DFT results

Formula	Symmetry	Case	Method	Result
K2NaIrH6	Fm-3m	193Ir Mössbauer spectrum	r²SCAN	Ir IS vs. Ir metal -0.01 mm/s; iridium quadrupole splitting Δ 0.00 mm/s
trigonal CsF6IrTl	P312, trigonal	Ir-193 Mossbauer data	r²SCAN	Ir IS vs. Ir metal -1.85 mm/s
Y3Mg3IrCuAg	P-6	193Ir Mössbauer spectrum	r²SCAN	Ir IS vs. Ir metal 2.16 mm/s
monoclinic CuIrZn	C2/m, monoclinic	Ir-193 Mossbauer data	r²SCAN	Ir IS vs. Ir metal -0.09 mm/s
monoclinic Ir2Sr3Zn4	C2/m, monoclinic	Ir-193 Mossbauer data	r²SCAN	Ir IS vs. Ir metal 0.99 mm/s
orthorhombic Ca2Ir2La	Immm, orthorhombic	Ir-193 Mossbauer data	r²SCAN	Ir IS vs. Ir metal 1.85 mm/s
GeIrS4	C2/m	193Ir Mössbauer spectrum	r2SCAN+rVV10	Ir IS vs. Ir metal -0.27 mm/s
orthorhombic IrRhSi4Y2	Amm2, orthorhombic	Ir-193 Mossbauer data	r²SCAN	Ir IS vs. Ir metal 1.08 mm/s